DFT results

According to r2SCAN ΔSCF on r2SCAN+rVV10 geometries, a C atom (bonded to 3 F and C) of intact adsorbed CF3COOH on a-HfO₂ (6.7 OH/nm²) (surface coverage 0.84 nm⁻²) (remark: its lab check passed, but had no case like this; one small patch, and a learned potential made the glass; at best metastable, as a reacted form is lower; a bond of the surface opens) has a core-level C 1s binding energy (from the vacuum level of the adsorbate-free surface, calibrated to one measured line) of 296.63 eV. At the transition-state theory on rev-vdW-DF2//r2SCAN+rVV10 level, (ethylcyclopentadienyl)(pyrrolyl)ruthenium adsorbed on a full inhibitor layer of butanethiol (bound by BuSH → C4H9S* + ½ H2; 5.7 per nm²), less one molecule per cell, on clean ruthenium (0001) surface (1.57 nm² supercell, gas pressure 10 Pa) (remark: not checked against measurements; with estimated vibrations) shows a log10 of the equilibrium fractional coverage by the intact molecule, ignoring reactions (250 °C) of -9.4. At the PBEsol ΔSCF on r2SCAN+rVV10 geometries level, an Al atom (in AlCl2; bonded to 2 Cl, and to 2 N of the surface) of the adsorbed product of the step N-H* + AlCl3 → N-AlCl2* + HCl on AlN(10-10), with one NH2 on each top Al and one H on each top N (coverage 1.08 per nm²) (remark: its lab check passed, but had no case like this; its calibration, in a metal, may not carry over; the product may have lower forms) shows a core-level Al 2p3/2 binding energy (from the vacuum level of the adsorbate-free surface, calibrated to one measured line) of 78.59 eV. At the r2SCAN ΔSCF level, a Zn atom (with a share of the trapped electrons; neighbours O at 1.88, 2.14 and 2.14 Å; nearest metal In at 2.60 Å; 3.89 Å from the defect) at an O vacancy holding one H (charge -1; as H on metal; the missing O was bonded to 1 In and 2 Ga; nearest metals Ga at 1.6 Å, In at 2.3 Å, Ga at 2.6 Å, Zn at 3.5 Å and Ga at 3.5 Å) in a-InGaZnO₄ at a low density of 5.53 g/cm³ (remark: not checked against measurements; a learned potential made the glass; metals trap two of the electrons, and in HSE06 such forms are almost never as stable as charge +1; includes a lasting rearrangement of the glass; without the cell's charged background, about 0.2 eV higher per unit of positive charge) shows a core-level Zn 2p binding-energy shift (relative to its element's mean in the defect-free film) of 0.01 eV. According to r2SCAN-D4/SMD//B3LYP-D4, the aqueous Si-Si cleavage reaction between HCl and the Si(SiH₃)F₂-SiH₃ cluster model of silicon (3 extra explicit H2O, [preassociated etchant] = 1 M, associative mechanism) (remark: this method missed its lab check) has a Gibbs energy of the reactant complex relative to the separated reactants (25 °C) of 15.1 kJ/mol, a Gibbs energy of the intermediate relative to the separated reactants (adduct, 25 °C) of 27.1 kJ/mol, a Gibbs energy of the second transition state relative to the separated reactants (Si-Si breaks and 2 H transfers, 25 °C) of 115.9 kJ/mol and a Gibbs energy of the product complex relative to the separated reactants (25 °C) of -62.8 kJ/mol. According to HSE06 hybrid DFT, interstitial H near the interface of HfO₂/SiO₂ on Si(001) (0.2 Å into Si from interface 1, upper Si(001)/SiO₂ interface, 2 Si bonds at q = +1, 1 Si bonds at q = -1) (remark: one site in one model; this method missed its lab check; includes rebonding) has a vertical level above valence band of Si (charge +1 to 0) of 1.09 eV, a relaxation energy after the vertical transition (charge +1 to 0) of 0.37 eV, a vertical level above valence band of Si (charge 0 to +1) of 0.25 eV, a relaxation energy after the vertical transition (charge 0 to +1) of 0.46 eV and a mass-weighted displacement ΔQ between the charge states (+1/0) of 5.5 amu^½ Å. At the RPBE//rev-vdW-DF2 level, the dissociation of adsorbed H₂O into adsorbed OH and H on O-precovered Mo(110) (15.2 O atoms per nm²) (lateral cell area: 1.12 nm²) (remark: the surface itself rearranges; the barrier may be too high, as the path starts above the reactants' lowest state; the layer rearranges into a higher form than its reference, and a lower one may exist) shows an activation barrier from the adsorbed reactant of 4.07 eV and a reverse activation barrier from the separately adsorbed products of 3.09 eV. According to transition-state theory on r2SCAN+rVV10, the reaction Ru(tmm)(CO)3 → Ru(CO)3* + tmm* (Ru(tmm)(CO)3 = tricarbonyl(trimethylenemethane)ruthenium) at a full inhibitor layer of aniline (bound by aniline → C6H6N* + ½ H2; 5.4 per nm²) on clean copper (111) surface (1.48 nm² supercell, gas pressure 10 Pa) (remark: not checked against measurements; a structure isn't fully relaxed; a surface atom is drawn up, over an unknown barrier; from a constrained structure, not a true saddle; its electronic state is in doubt; with estimated vibrations) has a Arrhenius activation energy of the reaction from the adsorbed state (250 °C) of 3.60 eV, a log10 of the prefactor of the reaction from the adsorbed state in s⁻¹ (250 °C) of 13.3, a log10 of the rate constant of the reaction from the adsorbed state in s⁻¹ (250 °C) of -21.4 and a log10 of the reaction probability per collision (250 °C) of -36.5.